First-principles data

Calculations on Al₇N₃P₃As (#44) with r2SCAN yield a formation energy of -0.85 eV/atom. Calculations on PtAg₅ (#12) with r2SCAN yield a formation energy of -0.02 eV/atom. Calculations on NaAuF4 (P4/mmm) with LDA yield a formation energy of -1.54 eV/atom. With r²SCAN-L, we obtain for TaW₄MoP₆ (#156) (remark: doubtful: it includes the strain energy of another functional's geometry) a formation energy of 0.11 eV/atom. With r2SCAN, we obtain for Pb3MgSe4 (R-3m) a formation energy of -0.84 eV/atom. Calculations on Ni3AuSn2 (P6/mmm) with PBEsol yield a formation energy of -0.15 eV/atom. With PBEsol, we obtain for PbGe₇ (#115) a formation energy of 0.10 eV/atom. With PBEsol, we obtain for Fe₃Co₄Si (#139) a formation energy of -0.21 eV/atom. With SCAN, we obtain for Pb₂MgSbBi (#36) (remark: doubtful: it includes the strain energy of another functional's geometry) a formation energy of -0.09 eV/atom. Calculations on CaBi₂SnO₆ (#187) with SevenNet-l3i5 (machine-learned potential) yield a formation energy of -1.55 eV/atom. Calculations on HfClI₃ (#186) with r²SCAN+D3(BJ) yield a formation energy of -1.45 eV/atom. With PET-OMat-S (machine-learned potential), we obtain for HfCr₃C₂N₂ (#12) a formation energy of -0.37 eV/atom. Calculations on YSc₂InN₄ (#8) with SOGGA11 yield a formation energy of -1.20 eV/atom. With PBEsol, we obtain for Nb4O5 (I4/m) a formation energy of -2.09 eV/atom. Calculations on CaCdSn (#194) with SevenNet-0 (machine-learned potential) yield a formation energy of -0.51 eV/atom. With SevenNet-l3i5 (machine-learned potential), we obtain for CrPt₂Cd (#123) a formation energy of -0.28 eV/atom. Calculations on SrLaAlO4 (I4mm) with LDA (remark: doubtful: it includes the strain energy of another functional's geometry) yield a formation energy of -3.52 eV/atom. Calculations on LaCoPdSb2 (P4/nmm) with SCAN (remark: doubtful: it includes the strain energy of another functional's geometry) yield a formation energy of -0.83 eV/atom. Calculations on Zr₄AuCu (#97) with PBEsol yield a formation energy of -0.27 eV/atom. Calculations on SbNbO4 (C2/c) with AM05 (remark: doubtful: it includes the strain energy of another functional's geometry) yield a formation energy of -2.01 eV/atom. Calculations on Ni₆AgAl₂ (#69) with PET-OMat-S (machine-learned potential) yield a formation energy of -0.21 eV/atom. With LAK, we obtain for Li₂SnGeS₄ (#8) a formation energy of -0.93 eV/atom. Calculations on In₃GaTe₄ (#47) with revTPSS (remark: doubtful: it includes the strain energy of another functional's geometry) yield a formation energy of -0.25 eV/atom. With PBEsol, we obtain for TaIr₃Al₂ (#194) a formation energy of -0.73 eV/atom.